Calculated properties

N₂H₄ adsorbed on C₆H₆-precovered Mo(110) with 1.1 C₆H₆ per nm², lateral cell area: 1.75 nm² by optB88-vdW//rev-vdW-DF2 (remark: the same calculation in rev-vdW-DF2 missed its lab check on clean surfaces; the clean surface's cell may differ in width) → change in adsorbate binding energy from the clean surface (positive = weakened, negative = strengthened) 0.22 eV